When the (110) surface of SrCaAg (C2/m) (16.1 Å film) is calculated with r2SCAN, the work function is 2.52 eV. When a (001) slab of Al1 La3 Mg1 (Cmcm, orthorhombic) (10.9 Å film) is calculated with r2SCAN, the work function is 3.21 eV. When the (001) surface of RuAl8 (I4/mmm) (7.8 Å film) is calculated with HSE06, the work function is 4.43 eV. We ran PBEsol on a (110) slab of Li1 Pb1 Rh1 Zr1 (F-43m, cubic) (11.5 Å film) and found that its work function is 3.36 eV. When a (100) slab of C3 Nb1 Si2 (Imm2, orthorhombic) (9.4 Å film) is calculated with v2-sregTM, the work function is 4.17 eV. When a (010) slab of Hf2 N5 Nb1 Zr2 (Imm2, orthorhombic) (9.0 Å film) is calculated with r2SCAN, the work function is 2.23 eV. When a (100) slab of Cr1 Hf2 Si2 (P4/mbm, tetragonal) (16.0 Å film) is calculated with r2SCAN (remark: doubtful), the work function is 3.73 eV. We ran LDA on a 2D sheet of Nb3 Se2 (I4/mmm, tetragonal) (1 layer) and found that its work function is 4.18 eV. When the (100) surface of RhCo2 (P4/nmm) (5.2 Å film) is calculated with HSE06 (remark: doubtful), the work function is 4.28 eV. When a (110) slab of Cu2 Ti3 (I4/mmm, tetragonal) (4.3 Å film) is calculated with LDA, the work function is 4.42 eV. When a slab cut parallel to the (101) plane of Nb1 Pd1 (about 9 Å thick ({111} on the underlying cubic axes), with Cd for the outermost Nb) is calculated with SCAN+rVV10, the work function is 4.39 eV. We ran r2SCAN on a (010) slab of Ag3 Cu4 (Cm, monoclinic) (5.5 Å film) and found that its work function is 4.29 eV. We ran PBEsol on a (100) slab of ordered W0.75Mo0.25 (I4/mmm, tetragonal) (8.9 Å film) and found that its work function is 4.86 eV. When a (100) slab of Au1 Pd1 Pt1 Ti1 (I-4m2, tetragonal) (7.9 Å film) is calculated with mBEEF, the work function is 4.78 eV. When a (100) slab of Nb2 Ni1 (I4/mcm, tetragonal) (6.2 Å film) is calculated with HSEsol, the work function is 3.55 eV. We ran PBEsol on the (100) surface of ZrNi5B2 (Immm) (5.1 Å film) and found that its work function is 4.56 eV.